Zn_{Ag} in Ag₃NbS₄ (space group P-43m) (1 in 12) was studied in DFT (PBEsol), where its total magnetization of the cell equals 0.995 μ_B and its maximum site-projected spin moment equals 0.226 μ_B.
The (11-20) surface of Nb2CSb (space group R-3m) (6.5 Å film) was studied in r2SCAN+SOC, where its E_vac − EF equals 4.05 eV.
Within TASK, Pb_{In} (site 2 of 2) in ordered MgIn₀.₈Ga₀.₂ (space group P4/mmm) (1 in 16) (remark: doubtful) is found to have a DOS near EF (about ±0.4 eV) of 0.299 states/eV per atom.
A neutral In vacancy (4-fold site) in In2GaAlO6 (space group P1) (30-atom cell) was studied in DFT (r2SCAN), where its mean outward NN displacement Δr around the defect equals -0.112 Å and its maximum host-atom displacement Δr_max equals 0.384 Å.
Within DFT (PBEsol), B_{Co}⁰ (4-fold site) in Co₅B₂Si (space group Fmmm) (32-atom cell, from the pure elements) (remark: doubtful: it relaxed to a cell whose proportions differ from the given one's by over 8%) is found to have a formation energy E_f of 0.28 eV.
Within DFT-LDA, the (100) facet of Ta₂Nb₄CN₅ (space group C2/m) (11.3 Å film) is found to have an E_vac − EF of 3.66 eV.
CaMg₂Rh (space group Pnma) was studied in DFT (PBEsol), where its bulk elastic modulus equals 57 GPa.
Within TASK, MgMn2SnO6 (space group R3) is found to have a maximum site-projected spin moment of 4.366 μ_B.